gas-phase dissociative electron attachment e⁻ + n-Si4H10 → SiH3SiH2SiH2SiH2 + H⁻, parent molecule: tetrasilane by ωB97M-V//ωB97X-D3(BJ) (remark: not checked against measurements) -> thermochemical threshold energy at 0 K 3.01 eV
interstitial O₂ in amorphous InGaZnO_x (In:Ga:Zn = 1:3:6), EF at the CBM, relative to O₂ gas by HSE06 (relaxed in HSE06) (remark: a learned potential made the glass; not checked against measurements, and a related check on crystals missed; without dispersion) -> standard deviation over sites beside voids of the formation energy (charge 0) 0.41 eV, standard deviation over sites beside voids of the formation energy (charge -1) 0.26 eV, standard deviation over sites beside voids of the formation energy (charge -2) 0.44 eV
hydroxylated α-cristobalite SiO₂(101) (single silanols, 4.9 OH/nm²), reaction O-Zr(C5H5)(NMe2)2* + H → O-Zr(C5H5)(NMe2)(NMeCH2)* + H2 (hydrogen abstraction by a radical; following O-H* + ZrCp(NMe2)3 → O-Zr(C5H5)(NMe2)2* + HNMe2; the grafted Zr is bonded to one O of the surface), cell area 1.63 nm² by RPBE//r2SCAN+rVV10 (remark: not checked against measurements; no other adsorption site was searched) -> adsorption energy before reaction (negative if bound) 0.04 eV
subsurface C_i in Ir(100), C coverage of 1.7 atoms/nm², most favorable site 2.15 to 4.3 Å beneath the surface by rev-vdW-DF2 (remark: the real surface reconstructs, unlike this one) -> largest displacement of a host atom 0.20 Å, strain energy of the host lattice 0.85 eV
bare silicon (100) with p(2×2) dimer buckling, recoil ejection of Si from the surface, Si PKA (outermost, 3 Si–Si bonds to the surface), E_PKA = 8.431 eV at 0° to the outward normal, 1.18 nm² cell, 0 K, 1 trajectory by r2SCAN molecular dynamics -> gain in potential energy (at 76.47 fs) 6.35 eV, gain in potential energy (at 93.85 fs) 6.64 eV, gain in potential energy (at 112.26 fs) 6.86 eV
corundum (Al₂O₃), vacancy–C complex (V_Al–C_Al), charge +1, spin 3/2, about C1 symmetry, nucleus: O with 3 Al at 1.87 to 1.94 Å, 5.13 Å from the atom with the most spin, mean of 2 alike by r2SCAN on HSE06 geometries (remark: a state with opposed spins is lower; the ground state is unsure; in a test radical the isotropic part was over 25% off the all-electron value) -> isotropic ¹⁷O hyperfine coupling a -29.1 MHz, axial ¹⁷O hyperfine coupling b (A∥ = a + 2b) -35.9 MHz
amorphous InGaZnO₄ with a surface OH density of 6.9 nm⁻², surface Ga atom (bonded to 3 O, and to C of the adsorbate; 2.2 Å below the adsorbate-free surface's top heavy atom) beside intact adsorbed CO, adsorbate coverage of 0.86 per nm² by r2SCAN on r2SCAN+rVV10 geometries (remark: one small patch, and a learned potential made the glass; the surface is metastable, as it has a lower form; at best metastable, as a reacted form is lower; a bond of the surface opens) -> Bader charge of Ga (ground state) 1.69 e, Bader charge of Ga (with the core hole, counting its charge) 2.02 e
amorphous Si₃N₄ with 4.3×10¹⁴ cm⁻² NH₂ and 4.3×10¹⁴ cm⁻² NH, reaction NH2* + toluidine → C7H8N* + NH3 (toluidine = p-toluidine), surface cell area 1.16 nm² by rev-vdW-DF2//r2SCAN+rVV10 (remark: r2SCAN+rVV10 missed its lab check on barriers; crowded by its periodic images; its edge-sharing tetrahedra may be unusually reactive; one patch of a glass that a learned potential made; the slab has a lower form) -> activation barrier (from the adsorbed state) 1.70 eV, transition-state energy (relative to the separated reactants) 0.87 eV
unsupported 12-cation-layer Hf₀.₅Zr₀.₅O₂ (101) slab cleaved from the monoclinic P21/c phase, layered order with Hf and Zr each on every other plane, no surface passivation by r2SCAN+rVV10 (remark: not checked against measurements) -> effective coordination number in cation layer 1 (counted from the surface, mean of both faces) 4.8, effective coordination number in cation layer 2 (counted from the surface, mean of both faces) 5.9, effective coordination number in cation layer 3 (counted from the surface, mean of both faces) 6.8, effective coordination number in cation layer 4 (counted from the surface, mean of both faces) 6.7, effective coordination number in cation layer 5 (counted from the surface, mean of both faces) 6.7, effective coordination number in cation layer 6 (counted from the surface, mean of both faces) 6.7
dissociation of cyclo[CH₂CH₂CH₂CH₂CH₂]* into cyclo[CH₂CH₂CH₂CH₂CH]* and H* on the Si-terminated (011) surface of MnP-type RhSi (axes b < a < c) by harmonic transition-state theory on rev-vdW-DF2 (remark: this method missed its lab check on barriers) -> log10 of the forward rate constant in s⁻¹ (200 °C) 2.3, log10 of the forward rate constant in s⁻¹ (300 °C) 4.0, log10 of the forward rate constant in s⁻¹ (400 °C) 5.3, log10 of the backward rate constant in s⁻¹ (300 °C, per site at unit coverages) 1.5, log10 of the reaction probability per collision from the gas (300 °C) -7.8
gaseous BH2Me⁺, doublet, cation of: methylborane by ωB97X-D3(BJ) -> zero-point energy 1.410 eV, lowest harmonic wavenumber 317 cm-1, highest harmonic wavenumber 3220 cm-1
AlN, C at an interstitial site (Cᵢ), charge +1, spin 1/2, about Cs symmetry, nucleus: Al with 3 N at 1.85 to 1.86 Å and 1 C at 1.95 Å, 2.72 Å from the atom with the most spin, mean of 2 alike by HSE06 (remark: the isotropic part lacks core polarization) -> isotropic ²⁷Al hyperfine coupling a 130 MHz, axial ²⁷Al hyperfine coupling b (A∥ = a + 2b) 14.8 MHz
aniline adsorbed on fluorinated β-Ga2O3(010), with 2.9 terminal F and 8.7 bridging F per nm², coverage 0.73 per nm², intact by HSE06-D3//r2SCAN+rVV10 (remark: not checked against measurements; the surface is metastable, as it has a lower form; a bond of the surface opens) -> adsorption energy (negative if bound) -2.24 eV
vacancy of Sb beside a vacancy of Sb in free-standing monolayer antimonene (buckled honeycomb) by HSE06 (remark: such values missed their lab check) -> transition level above valence band (0/-1) 1.68 eV, transition level below conduction band (0/-1) 0.12 eV, transition level relative to the vacuum level (0/-1) -3.57 eV
beta-Ni₄Mo, r²SCAN geometry by PBEsol + Boltzmann transport with a constant mean free path (remark: the same calculation in r2SCAN missed its lab check) -> apparent carrier density from the size of the mean Hall coefficient at 295 K 7.31 ×10²² cm⁻³, Hall mobility at 295 K per nm of mean free path 0.801 cm²/(V s)
polar o-phase HfO₂ with Zr replacing 50% of the cations plane by plane, in adjacent cation planes normal to its b axis, stress-free Hf₁₆Zr₁₆O₆₄ cell, monodomain, 1 = long axis, 3 = polarization direction with fluorite as the nonpolar reference by LDA (remark: not checked against measurements) -> elastic constant C11 419 GPa, elastic constant C22 408 GPa, elastic constant C33 389 GPa, elastic constant C23 137 GPa, elastic constant C13 133 GPa, elastic constant C12 170 GPa